bare Mo(110), O atom (in C4H10AlO; bonded to C and Al, and to 2 Mo of the surface) of reacted AlMe2(OiPr) (split into C4H10AlO (on Mo) and CH3 (on Mo)), coverage 0.89 per nm²; r2SCAN ΔSCF on r2SCAN+rVV10 geometries (remark: its lab check passed, but had no case like this; other products may be lower); Fermi-referenced O 1s XPS binding energy calibrated to a single measured peak: 532.09 eV
bare monoclinic HfO2(001), surface O atom (bonded to 4 Hf; 2.9 Å below the adsorbate-free surface's top heavy atom) beside intact adsorbed acetylacetone (enol), coverage 0.95 per nm²; HSE06 ΔSCF on r2SCAN+rVV10 geometries (remark: its lab check passed, but had no case like this; the surface is metastable, as it has a lower form; at best metastable, as a reacted form is lower; a bond of the surface opens); O 1s core-electron binding energy (CEBE) from the adsorbate-free substrate's vacuum level on a scale anchored to one measured line: 535.92 eV; O 1s relative binding energy (substrate line set to zero): -0.12 eV
hydroxylated α-cristobalite SiO₂(101) (single silanols, 4.9 OH/nm²), surface O atom (bonded to Si, and to Hf of the adsorbate; 0.4 Å below the adsorbate-free surface's top heavy atom) beside the adsorbed product of the step Hf-O-H* + TiCl4 → Hf-O-TiCl3* + HCl (earlier: HfCl4 binds at O-H and loses Cl as HCl, then H2O replaces the grafted group's Cl with OH, releasing HCl (three times)), coverage 0.61 per nm²; PBEsol ΔSCF on r2SCAN+rVV10 geometries (remark: its lab check passed, but had no case like this; the product may have lower forms); O 1s core-electron binding energy (CEBE) from the adsorbate-free substrate's vacuum level on a scale anchored to one measured line: 537.43 eV; O 1s relative binding energy (substrate line set to zero): -0.51 eV
Ir(111), with a quarter layer of O in fcc hollows (2×2), O atom (bonded to Mo) of intact adsorbed MoO2Cl2, coverage 0.98 per nm²; r2SCAN ΔSCF on r2SCAN+rVV10 geometries (remark: its lab check passed, but had no case like this; a bond of the surface opens); Fermi-referenced O 1s XPS binding energy calibrated to a single measured peak: 529.71 eV
stack of ZrO₂ (monoclinic, (010) orientation) between TiN(001) electrodes with its oxygen content raised by 5.5 atoms/nm², O atom (bonded to 2 Ti at 1.99 to 2.14 Å and 2 Zr at 2.17 to 2.23 Å; 1.8 Å into the monoclinic ZrO2(010) from the electrode's outer plane) in a stack; PBEsol ΔSCF on r2SCAN geometries (remark: atoms' shifts narrowly missed their lab check; one small model of the interface; the oxide's binding energies are probably too high); XPS binding energy of O 1s with respect to the Fermi level, calibrated to a single experimental line: 530.36 eV
hydroxylated m-ZrO₂(-111) with 2.3 terminal OH, 2.3 bridging OH and 2.3 H₂O per nm², surface O atom (bonded to 4 Zr; 3.2 Å below the surface's top heavy atom; one of 6 alike); HSE06 ΔSCF on r2SCAN+rVV10 geometries (remark: its lab check passed, but had no case like this); O 1s XPS binding energy on the vacuum scale with single-line experimental calibration: 534.99 eV; O 1s relative binding energy (substrate line set to zero): 0.49 eV
hydroxylated rutile SnO2(110), with 4.7 terminal OH and 4.7 bridging OH per nm², surface O atom (bonded to H and Sn, and to Hf of the adsorbate; 0.1 Å above the adsorbate-free surface's top heavy atom) beside the adsorbed product of the step O-H* + HfCl4 → O-HfCl3* + HCl, coverage 0.78 per nm²; PBEsol ΔSCF on r2SCAN+rVV10 geometries (remark: its lab check passed, but had no case like this; the product may have lower forms); O 1s core-electron binding energy (CEBE) from the adsorbate-free substrate's vacuum level on a scale anchored to one measured line: 537.25 eV; O 1s relative binding energy (substrate line set to zero): 1.31 eV
clean α-Al₂O₃(0001) slab, surface O atom (bonded to 4 Al; level with the adsorbate-free surface's top heavy atom) beside reacted NF3 (split into NO (with O from the slab, with no bond to the surface) and 3 × F (on Al)), coverage 0.73 per nm²; PBEsol ΔSCF on r2SCAN+rVV10 geometries (remark: its lab check passed, but had no case like this; other products may be lower); O 1s core-electron binding energy (CEBE) from the adsorbate-free substrate's vacuum level on a scale anchored to one measured line: 536.75 eV; O 1s relative binding energy (substrate line set to zero): 1.28 eV
bare InP(110), O atom (bonded to H and C, and to In of the surface) of intact adsorbed EtOH, coverage 0.68 per nm²; PBEsol ΔSCF on r2SCAN+rVV10 geometries (remark: its lab check passed, but had no case like this); O 1s core-electron binding energy (CEBE) from the adsorbate-free substrate's vacuum level on a scale anchored to one measured line: 538.02 eV
sandwich of non-crystalline Al₂O₃ between molybdenum (110) slabs enriched in oxygen by 6.2 atoms per nm², O atom (bonded to 1 Al at 1.83 Å and 4 Mo at 2.21 to 2.54 Å; 1.2 Å outside the electrode's outer plane) in a stack; r2SCAN ΔSCF (remark: atoms' shifts narrowly missed their lab check; one small model of the interface; the stack has a lower, rebuilt form; the oxide's binding energies are probably too high); XPS binding energy of O 1s with respect to the Fermi level, calibrated to a single experimental line: 530.89 eV
clean wurtzite ZnO(10-10), surface O atom (bonded to 3 Zn, and to Mo of the adsorbate; 0.1 Å above the adsorbate-free surface's top heavy atom; O-Zn 2.08 to 2.12 Å, O-adsorbate Mo 1.96 Å) beside the adsorbed product of the step MoO2Cl2 → MoO2Cl* + Cl*, coverage 0.75 per nm²; r2SCAN ΔSCF on r2SCAN+rVV10 geometries (remark: its lab check passed, but had no case like this; the product may have lower forms); O 1s core-electron binding energy (CEBE) from the adsorbate-free substrate's vacuum level on a scale anchored to one measured line: 536.21 eV; O 1s relative binding energy (substrate line set to zero): 0.74 eV; ΔBE_initial(O 1s) vs. substrate peak: 0.85 eV; final-state term of ΔE_B(O 1s) relative to the substrate peak: -0.11 eV
hydroxylated β-Ga₂O₃(010) at a terminal OH coverage of 5.8 nm⁻² and a bridging OH coverage of 5.8 nm⁻², surface O atom (bonded to H and Ga; accepting 2 H bonds from O; 0.6 Å below the surface's top heavy atom; one of 2 alike); PBEsol ΔSCF on r2SCAN+rVV10 geometries (remark: its lab check passed, but had no case like this); O 1s XPS binding energy on the vacuum scale with single-line experimental calibration: 536.91 eV; O 1s relative binding energy (substrate line set to zero): 1.14 eV
TiN(111) slab capped by a complete O plane in place of the next N plane, with one O–H bond per three capping O atoms, surface O atom (bonded to 3 Ti, and to In of the adsorbate; level with the adsorbate-free surface's top heavy atom) beside intact adsorbed InMe3, coverage 1.08 per nm²; r2SCAN ΔSCF on r2SCAN+rVV10 geometries (remark: its lab check passed, but had no case like this; an idealized termination); Fermi-referenced O 1s XPS binding energy calibrated to a single measured peak: 530.51 eV
sandwich of non-crystalline SiO₂ between tungsten (110) slabs enriched in oxygen by 1.8 atoms per nm², O atom (bonded to 1 Si at 1.61 Å and 1 W at 1.95 Å with an angle of 135°; 2.2 Å into the amorphous SiO2 from the electrode's outer plane) in a stack; LAK ΔSCF on r2SCAN geometries (remark: atoms' shifts narrowly missed their lab check; one small model of the interface; the stack has a lower, rebuilt form; the oxide's binding energies are probably too high); XPS binding energy of O 1s with respect to the Fermi level, calibrated to a single experimental line: 530.96 eV
gaseous tetramethoxohafnium (Hf(OMe)4), O atom (bonded to C and Hf; one of 4 alike), isolated molecule; RPBE ΔSCF on r2SCAN+rVV10 geometries (remark: its lab check passed, but lacked some of these elements); O 1s XPS binding energy on the vacuum scale with single-line experimental calibration: 536.77 eV; ΔE_B(O 1s) relative to O bound to 2 H in H₂O(g): -3.13 eV
gaseous triethoxyphosphine (P(OEt)3), O atom (bonded to C and P; one of 3 alike), isolated molecule; PBEsol ΔSCF on r2SCAN+rVV10 geometries; O 1s XPS binding energy on the vacuum scale with single-line experimental calibration: 537.83 eV; ΔE_B(O 1s) relative to O bound to 2 H in H₂O(g): -2.07 eV